Simulation summary

DD-PBE0 on HSE06 geometries run on wurtzite GaN (P63mc), Ca on Ga's site next to Sn on Ga's site, charge +1, spin 1/2, about C1 symmetry, nucleus: Ga with 4 N at 1.92 to 1.96 Å, 1.96 Å from the atom with the most spin finished: ⁶⁹Ga quadrupole coupling constant = 21.0 MHz, ∫(ρ↑ − ρ↓) dV over the atom's Voronoi cell = -0.007 electrons
HSE06 on r2SCAN geometries run on BAs (F-43m), O on As's site at the As core of the 30° Shockley partial, Burgers vector 1/6⟨112⟩, line along ⟨110⟩, glide plane (111), core structure: glide set, with its core atoms paired along the line, one defect per 13.5 Å of line (remark: not checked against measurements; an electronic state is unsure) finished: equilibrium charge state q at the dislocation core for EF = E_VBM + Eg/2 = -1 e, ground-state charge of the defect in bulk material away from the dislocation, EF at the middle of the band gap = 0.00 e, ε(+1/0) − E_VBM in the bulk = 0.44 eV, ε(0/-1) − E_VBM in the bulk = 0.98 eV
ωB97X-D3(BJ) run on transition state of the gas-phase ligand exchange Si(CH3)3(N(CH3)2) + GeH4 → SiH(CH3)3 + GeH3N(CH3)2, singlet path finished: length of the Si-N bond being cleaved = 1.98 Å, Mayer bond order of the scissile silicon–nitrogen bond = 0.63, length of the Ge-H bond being cleaved = 1.97 Å, Mayer bond order of the scissile germanium–hydrogen bond = 0.29, distance between the Si and H atoms of the bond being made = 1.68 Å, Mayer bond order (MBO) of the Si–H bond being formed = 0.59
r2SCAN ΔSCF on r2SCAN+rVV10 geometries run on α-cristobalite SiO2 (101) with silanol number αOH = 4.9 nm⁻² (single silanols), surface O atom (bonded to H and Si, and to Al of the adsorbate; donating an H bond to O; 0.1 Å below the adsorbate-free surface's top heavy atom) beside intact adsorbed AlI3, coverage 0.61 per nm² (remark: its lab check passed, but had no case like this) finished: O 1s core-level binding energy (CLBE, from the surface's pre-adsorption vacuum level, aligned to one measured peak) = 539.88 eV, ΔBE(O 1s) vs. the substrate peak = 1.90 eV, ΔBE_initial(O 1s) vs. substrate peak = 1.95 eV, final-state term of ΔEB(O 1s) relative to the substrate peak = -0.05 eV